Simulation summary

HSE06 on r2SCAN geometries gives a Ga atom (bonded to 5 O at 1.84 to 2.02 Å) in non-crystalline InGaZnO₄ (defect-free quenched configuration #4) (remark: such values missed their lab check; a learned potential made the glass) a quadrupole coupling C_Q of ⁷¹Ga of -15.3 MHz.

a mean-field microkinetic model on r2SCAN+rVV10//rev-vdW-DF2 (worse than guessing on published processes) gives thermal ALD of Rh on Rh(111) from RhF6, then NH3, then H2 (doses: 10 Pa for 2 s then 100 Pa for 10 s then 100 Pa for 10 s, with 5 s purges) (remark: this model missed its lab check; saturation is unsure, as dense layers rebuild the surface; the slab's lower magnetic state isn't used; self-limited growth) a net Rh growth per cycle (100 °C) of 3.5 atoms/nm², a net Rh growth per cycle (300 °C) of 0.38 atoms/nm² and a net Rh growth per cycle (400 °C) of 0.64 atoms/nm².

LAK + Boltzmann transport gives N adatom on CsCl-type RuAl(110), one per surface cell (lateral cell area of 101 Å²) (remark: the same calculation in r2SCAN missed its lab check on pure metals) a diffuseness 1 - p of electron scattering (share of drift momentum lost, 0 if specular) of 0.596, an added resistivity times thickness per surface of a thick film (averaged over current directions) of 6.53 μΩ cm nm, an added resistivity times thickness per surface of a thick film (current along [001]) of 2.10 μΩ cm nm, an added resistivity times thickness per surface of a thick film (current along [1-10]) of 10.96 μΩ cm nm, a diffuse-scattering cross-section per defect of 18.9 Å² and a rise in resistivity times thickness over the clean surface's, scaled to one defect per nm² of 2.07 μΩ cm nm.

PBE0-D3(BJ) predicts that gaseous CH3CH2CH2N(CH3)CH3 has a dipole moment of 0.48 D, a HOMO energy of -6.15 eV, a calculated HOMO-LUMO gap of 5.99 eV, a zero-point energy of 466.0 kJ/mol and a standard entropy at 298 K of 360 J/(mol K).

r2SCAN+rVV10 predicts that a vacuum-separated HfO₂ (100) slab containing 6 cation planes and constructed from the non-centrosymmetric orthorhombic structure (space group Pca2_1) (polar along c, each face carrying 1 H₂O per 25 Å² surface cell) (remark: not checked against measurements; sensitive to the arrangement of H; the k-mesh can miss a band edge) has an ionisation energy (mean of both faces) of 7.09 eV, an electron affinity (mean of both faces) of 2.20 eV and a calculated band gap (counting any surface states) of 4.9 eV.

HSE06 ΔSCF on r2SCAN geometries predicts that an O atom (neighbours Ga at 1.86 Å (which has 4 O), In at 2.08 Å (5 O), In at 2.15 Å (6 O); 2.49 Å from the defect) at interstitial H (charge -1; as H on metal; nearest metals In at 1.8 Å, Ga at 2.0 Å, Ga at 2.6 Å, Zn at 2.8 Å and In at 3.4 Å) in amorphous 5:1:3 indium-gallium-zinc oxide (remark: not checked against measurements; a learned potential made the glass; usually not the lowest form at this charge; without the cell's charged background, about 0.2 eV higher per unit of positive charge) has a core-level O 1s binding-energy shift (relative to its element's mean in the defect-free film) of -0.40 eV.

rev-vdW-DF2 gives the dissociation of adsorbed CH₃CH(CH₃)OH into adsorbed CH₃CH(CH₃)O and H on W(110) (remark: this method missed its lab check) an activation barrier from the adsorbed reactant of 0.29 eV and an energy of the transition state relative to the gas-phase reactant of -0.75 eV.

r2SCAN-D4//PBE0-D3(BJ) predicts that the gas-phase reaction PH2(NHtBu) → PH2(NH2) + Me2C=CH2 (remark: not checked against measurements) has a reaction enthalpy at 298 K of 70.9 kJ/mol.

r2SCAN+rVV10 gives Sc-doped wurtzite AlN with Sc on 8.33% of cation sites (single-domain (0001) epitaxial film, +2% biaxial strain, alloy modeled by one Al₄₄Sc₄N₄₈ SQS) a clamped-ion piezoelectric constant e33 of -0.35 C/m², an internal-strain part of the piezoelectric constant e33 of 2.57 C/m² and a clamped-ion elastic constant C33 of 406 GPa.

r2SCAN+rVV10 gives Sb-doped tetragonal (P42/nmc) HfO₂ with Sb on 18.8% of cation sites and compensating vacancies on 4.69% of O sites (0 GPa, Hf₂₆Sb₆O₆₁ quasirandom supercell, single configuration) (remark: not checked against measurements; the tetragonal cell is distorted, and is tetragonal only on average) a Hill bulk modulus of 176 GPa and a Hill shear modulus of 73 GPa.

rev-vdW-DF2 predicts that the loss of SiCl₂ from adsorbed cyclo[CH(SiCl₂)CHCHCHCH] to give Cp(ads) and SiCl₂(ads) on hexagonal MoSi₂(101̄1) terminated by silicon (remark: this method missed its lab check) has an activation barrier from the adsorbed reactant of 1.08 eV.

DFT-PBEsol predicts that LaAlO₃ crystallized in a perovskite lattice ((110) film at -2% biaxial strain, space group Imma, pseudocubic axes a ≤ b) (remark: the same calculation in r2SCAN+rVV10 missed its lab check; r2SCAN+rVV10 missed a lab check of how strain shifts anatase's soft mode) has a soft-mode frequency along a of 192 cm-1, a soft-mode frequency along b of 192 cm-1, a soft-mode frequency along c of 191 cm-1, a soft-mode share of the ionic permittivity along a of 0.37, a soft-mode share of the ionic permittivity along b of 0.36 and a soft-mode share of the ionic permittivity along c of 0.76.

B2GP-PLYP-D3(BJ)//ωB97X-D3(BJ) predicts that dissociative electron ionisation of an isolated RhOBr₂ molecule into RhOBr⁺, atomic bromine and 2 outgoing electrons (remark: not checked against measurements; a ground state's spin is unsure) has a thermochemical threshold energy at 0 K of 12.38 eV.

r2SCAN+rVV10 with HSE06 band edges predicts that Na at an interstitial site in aluminum antimonide [No. 216] (best-case growth conditions for incorporation, μ_Na = -0.67 eV with the elemental standard state as zero) (remark: a lower state may be missing; not checked against measurements) has a formation energy with Fermi level at valence band top (charge +1) of -0.01 eV and a formation energy with Fermi level in mid gap of 0.87 eV.

DFT (LDA) predicts that h-BN-like Al₀.₇₅Sc₀.₂₅N with 8.33% Lu substitution on the cation sublattice, layers constrained to be planar (0 GPa, Al₃₂Sc₁₂Lu₄N₄₈ quasirandom supercell, single configuration) (remark: not checked against measurements) has a lattice constant a of 3.423 Å and a lattice constant c of 4.265 Å.

ωB97M-V//ωB97X-D3(BJ) gives the gas-phase dissociation SiH(NMe2)⁺ → Si(NMe2) + H⁺ (remark: not checked against measurements) a dissociation energy at 0 K of 8.61 eV.